Simulation summary

| Formula | Case | Functional | Remark | Result |
|---|---|---|---|---|
| NaSbO3/YAl0.75Ga0.25O3 on NaSbO3(001) | - | a dielectric-dependent hybrid with spin–orbit coupling | - | band offset VBM(NaSbO3) − VBM(YAl0.75Ga0.25O3) -0.737 eV; calculated Eg(NaSbO3) 3.815 eV; calculated Eg(YAl0.75Ga0.25O3) 7.609 eV |
| CrB4(101)/PrScO3(101) | - | r²SCAN+rVV10 | - | shortest interfacial contact distance 1.46 Å; interface dipole potential 2.81 eV |
| Zr(0001)/ML MoTe2 junction | - | r²SCAN+rVV10 with HSE06 band edges | this method failed a lab check: a barrier's change between two contacts, against spectra | electron barrier height 0.584 eV; hole barrier height 0.792 eV |
| Cr3Si(100)/Sr4As2O(001) | - | r²SCAN+rVV10 | this method failed a lab check: work of separation | W_sep 1.45 J m⁻² |
| InGaAs2(100) [zincblende (110)]/CdSnP2(110) heterointerface | - | r²SCAN+rVV10 with HSE06 band edges | not checked against measurements | band offset VBM(InGaAs2) − VBM(CdSnP2) 0.46 eV; band offset CBM(InGaAs2) − CBM(CdSnP2) -0.18 eV |
| SrGe on AlN(000-1) | - | r²SCAN with HSE06 band edges | this method failed its lab check | electron barrier height 3.40 eV; hole barrier height 2.21 eV |
| B-terminated aluminium diboride-type ScB2(0001) covered by Pd(111) | - | r²SCAN+rVV10 | - | metal–substrate distance 1.88 Å |
| amorphous SiO2 with an YZr metal gate | - | r²SCAN with HSE06 band edges | a learned potential made the glass; doubtful | hole barrier height 6.103 eV |
| Ba2NF(10-14)/MgAl2O4(100) | - | r²SCAN+rVV10 | - | shortest interfacial contact distance 1.79 Å |
| amorphous ZrO2 with a largely disordered PtSc metal gate, interfacial oxygen 4.5 nm⁻² | - | r2SCAN | a learned potential made the glass; this method failed its lab check | effective work function 3.648 eV |
| rock salt-type LiCl(001) covered by Al(111) | - | r²SCAN+rVV10 with HSE06 band edges | - | electron barrier height 3.77 eV |
| Ti2AlC(0001)/Cs(110) | - | r²SCAN+rVV10 | - | W_sep 0.90 J m⁻²; shortest interfacial contact distance 3.61 Å; work function difference (Ti2AlC minus Cs) 2.73 eV |
| Pnma MoO3(100) on P31c Si3N4(10-10) | - | r²SCAN+rVV10 | - | W_sep 1.21 J m⁻²; shortest interfacial contact distance 1.63 Å; interface dipole potential 0.89 eV |
| TiSi2(010) [Cmcm]/Ba2OTe(001) | - | r²SCAN+rVV10 | this method failed a lab check: work of separation | W_sep 0.97 J m⁻² |
| In0.25Ga0.75N on (0001) GaN with As substitution for N at the interface | 2.85 x 10^14 cm^-2 | HSE06 | - | interfacial segregation energy relative to bulk GaN -0.46 eV; interfacial segregation energy relative to bulk In0.25Ga0.75N -0.14 eV; energy of partitioning from GaN into In0.25Ga0.75N -0.33 eV; band offset shift (In0.25Ga0.75N − GaN) -0.14 eV |
| P(010)/InF3(0001) heterointerface | - | r²SCAN+rVV10 with HSE06 band edges | - | band offset VBM(P) − VBM(InF3) 5.48 eV; band offset CBM(P) − CBM(InF3) -0.56 eV |